crystal; system; method; remark; shortest bond length Si-Ni [Å]; longest bond length Si-Ni [Å]; bond length Si-Si [Å]; bond length Si-Br (to the adsorbate) [Å]
bare NiSi(010), in the setting Pnma, whose b is the shortest axis; "surface Si atom (bonded to 4 Ni and Si, and to Br of the adsorbate; 0.1 Å above the adsorbate-free surface's top heavy atom; one of 2 alike) beside reacted TiBr4 (split into Br3Ti (on Ni and Si) and Br (on Si)), coverage 0.89 per nm²"; r²SCAN+rVV10; "the thin slab distorts; the surface is metastable, as it has a lower form; other products may be lower"; 2.26; 2.43; 2.48; 2.27